Formula; System; Functional; Remark; Result
near-interface O vacancy in the nitrided SiO2/4H-SiC system on the polar (0001) and (000-1) faces; 0.6 Å into the amorphous SiO2 from interface 2, the C face, (000-1), of 4H-SiC against nitrided SiO2, total charge 0, reaction: Si-C + H2O → Si-OH + H-C; RPBE; "one path at one site in one model; an end point may not be fully relaxed; may include a change elsewhere in the stack; not checked against measurements"; reverse barrier 1.87 eV
amorphous Si3N4 with 4.3 F and 4.3 NH per nm²; "etch step (*N)SiF3 + Cl(g) → *N• + SiClF3(g) (Cl• breaking the last Si-N back bond, from the Si side; once the site has reacted with 2 HF), starting geometry around one Si atom: Si-F bonds of 1.57, 1.58 and 1.58 Å, Si-N bond of 1.67 Å, in a cell of 1.16 nm²"; HSE06-D3(BJ)//r2SCAN+rVV10; "this method missed its lab check on barriers; a higher saddle may lie on the way; its edge-sharing tetrahedra may be unusually reactive; one patch of a glass that a learned potential made; one site of one small amorphous model; semilocal DFT tends to lower or remove radicals' barriers; the product is barely a minimum; the surface is metastable, as it has a lower form"; reverse barrier height referenced to the adsorbed products 0.01 eV
α-cristobalite SiO2(101) with 4.9 Si-CH3 per nm²; etch step (*O)3Si(CH3) + HF(g) + HF(g) → (*O)2SiF(CH3) + *OH + HF(g) (HF breaking the Si-O back bond, with a second HF as the proton's relay), cell area 1.63 nm²; HSE06-D3(BJ)//r2SCAN+rVV10; "r2SCAN+rVV10 missed its lab check on barriers; a higher saddle may lie on the way; the saddle covers only a later part of the step; the saddle covers only part of the step"; reverse activation barrier with respect to the adsorbed final state 0.10 eV
unpassivated Co(0001) surface; reaction AlMe2(OiPr) → AlMe(OiPr)* + Me* (dissociative adsorption), 0.84 nm² supercell; rev-vdW-DF2//r2SCAN+rVV10; "r2SCAN+rVV10 missed its lab check on barriers; a higher saddle may lie on the way; the saddle covers only a later part of the step; the saddle covers only part of the step"; reverse barrier 0.22 eV
oxygen vacancy near the a-HfO2/a-InGaZn4O7 interface; 5.4 Å into the amorphous HfO2 from interface 1, total charge +2, reaction: H in the O vacancy + H on a nearby anion → the vacancy + H2; HSE06; "one path at one site in one model; the vacancy has moved by the end; not checked against measurements"; "reverse barrier 0.33 eV; reaction energy 0.92 eV"
otherwise H-covered cubic SiC(001)-2×1 (3C polytype); reaction AlCl3(g) → AlCl2* + Cl* (dissociative adsorption) at the two atoms of one dimer (bare Si and bare Si), 1.52 nm² supercell; r2SCAN+rVV10; "this method missed its lab check on barriers; a higher saddle may lie on the way; the saddle covers only a later part of the step; the saddle covers only part of the step"; reverse barrier 0.13 eV
2×1-reconstructed silicon (100) surface with each dimer capped by one NH2 and one H, every NH2 at the same end along the row; reaction N-H* + SiH2(NEt2)2 → N-SiH2(NEt2)* + HNEt2 (first ligand exchange), cell area 1.18 nm²; RPBE//r2SCAN+rVV10; "r2SCAN+rVV10 missed its lab check on barriers; a higher saddle may lie on the way; crowded by its periodic images; the by-product is still bonded"; reverse activation barrier E_a,r with respect to the adsorbed products 0.32 eV
Si• with Ge, O and Si back bonds near the interface of HfO2/SiO2 on Si0.75Ge0.25(001) coherently strained to Si; 0.6 Å into the Si0.75Ge0.25 from interface 1, the upper (001) face of Si0.75Ge0.25 against SiO2, total charge -1, reaction: Si-H → bare Si + H in a nearby bond; HSE06; "one path at one site in one model; the bonds that change differ from those named; this method missed its lab check"; reverse barrier 0.55 eV
Ge(100)-(2×1) slab fully Br-capped at the dimers, one Br per dimer atom; "etch step F(g) → F (on its neighbour Ge), with none of the surface's bonds parted (the first reaction of F• near the Ge-Ge back bond of (*Ge)2GeBr2; once the site has reacted with 1 Br2), 1.28 nm² supercell"; RPBE//r2SCAN+rVV10; "r2SCAN+rVV10 missed its lab check on barriers; a barrierless path may exist; another bond may react more easily; includes the strain of a crowded layer; its electronic state is in doubt; one ligand starts as a bridge to another atom; semilocal DFT tends to lower or remove radicals' barriers; the etchant has already bound at the start; the saddle covers only part of the step; the saddle may be that of another motion"; reverse barrier 0.12 eV
hydroxylated bixbyite In2O3(111), with 3.4 bridging OH per nm²; reaction OH* + EtSH → SEt* + H2O (surface group's replacement), 1.78 nm² cell; ωB97M-V//r2SCAN+rVV10; "not checked against measurements; a barrierless path may exist; a higher saddle may lie on the way; the saddle covers only a later part of the step; the saddle covers only part of the step"; E_b,rev referenced to the adsorbed products 0.45 eV
hydroxylated wurtzite ZnO(0001), with 5.6 bridging OH per nm²; reaction OH* + EtOH → OEt* + H2O (surface group's replacement), 1.08 nm² cell; RPBE//r2SCAN+rVV10; "not checked against measurements; a barrierless path may exist; a higher saddle may lie on the way; a lower path may exist; the polar slab has an unscreened field; the product isn't quite the equation's; the saddle covers only a later part of the step; the saddle covers only part of the step"; E_b,rev referenced to the adsorbed products 0.05 eV
hydroxylated α-Al2O3(0001), with 15.3 bridging OH per nm²; "reaction O-H* + O-Ge(OH)3* → (O)2Ge(OH)2* + H2O (condensation; following O-H* + GeCl4 → O-GeCl3* + HCl and then O-GeCl3* + H2O → O-GeCl2(OH)* + HCl and then O-GeCl2(OH)* + H2O → O-GeCl(OH)2* + HCl and then O-GeCl(OH)2* + H2O → O-Ge(OH)3* + HCl; the grafted Ge is bonded to one O and two OH of the surface), 1.37 nm² cell"; RPBE//r2SCAN+rVV10; not checked against measurements; reverse activation barrier E_a,r with respect to the adsorbed products 0.73 eV
bare anatase TiO2(001); etch step Cl2(g) → Cl (on 1 O and 1 Ti) + Cl (on 1 Ti), with the surface's Ti-O parted (Cl2 breaking its Cl-Cl bond), 1.28 nm² cell; HSE06-D3(BJ)//r2SCAN+rVV10; "not checked against measurements; a higher saddle may lie on the way; a lower path may exist; the saddle covers only a later part of the step; the saddle covers only part of the step; the surface is metastable, as it has a lower form"; reverse barrier 0.48 eV
SiO2 on Si0.75Ge0.25(001) strained to Si; Si dangling bond (backed by two Si and one Ge, a centre of the Pb family) near the interface, 0.9 Å into the Si0.75Ge0.25 from interface 1, total charge 0, reaction: Si-H + H2S → Si-SH + H2; HISS; "one path at one site in one model; the products have a lower arrangement; not checked against measurements"; reverse barrier 1.32 eV
AlN(0001) slab at 75 % F coverage, counted per top-layer Al; etch step *AlF2 + *N + HF(g) + H2O(g) → *AlF2-F + *N-H + H2O(g) (HF splitting its H-F bond over AlF2 and N, with H2O as the proton's relay), cell area 1.00 nm²; HSE06-D3(BJ)//r2SCAN+rVV10; "not checked against measurements; a barrierless path may exist; a higher saddle may lie on the way; a lower path may exist; other bonds change too; the polar slab has an unscreened field; the product isn't quite the equation's; the saddle covers only a later part of the step; the saddle covers only part of the step"; reverse activation barrier with respect to the adsorbed final state 1.03 eV
dimerized Si0.5Ge0.5(100)-(2×1) with all dimer atoms singly capped by hydrogen; "etch step (*Si)GeF3 + HF(g) → *SiH + GeF4(g) (HF breaking the last Ge-Si back bond; once the site has reacted with 2 HF), initial d(Ge-F) = 1.73, 1.75, 1.75 Å and d(Ge-Si) = 2.39 Å at the reacting Ge, 2.39 Å bond broken, cell area 1.22 nm²"; HSE06-D3(BJ)//r2SCAN+rVV10 with a CCSD(T) cluster correction; "r2SCAN+rVV10 missed its lab check on barriers; may include the relief of strain in an etched pit; one random arrangement of the alloy"; reverse activation barrier with respect to the adsorbed final state 2.35 eV